Calculations on PbSiGe2 in R3m with SevenNet-0 (machine-learned potential) (remark: doubtful: it relaxed to a cell whose proportions differ from the given one's by over 8%) yield a volume of 28 Å³/atom.
With r2SCAN+D3(BJ)-ATM, we obtain for vacancy-ordered double perovskite Cs2SnI6 a computed lowest direct band-gap energy E_dir of 0.362 eV.
With DFT (PBEsol), we obtain for OsGe in P213 a computed band gap Eg of 0.3 eV.
Calculations on InTlBi2 in P3m1 with r2SCAN meta-GGA yield an E_form of 0.1 eV atom⁻¹.